r2SCAN+U run on NbTiO₄ (C2/m, monoclinic) finished: cell volume per atom = 11.1 Å³ per atom
DFT-r2SCAN run on Sn₂SrO₅ (Pbam, orthorhombic) finished: formation enthalpy = -2.23 eV atom⁻¹
DFT-HSE06 run on CsCN (R3m, rhombohedral) finished: calculated band gap = 6.24 eV
DFT-r2SCAN run on AlSc₃N₄ (P3m1, trigonal) finished: formation enthalpy = -2.00 eV atom⁻¹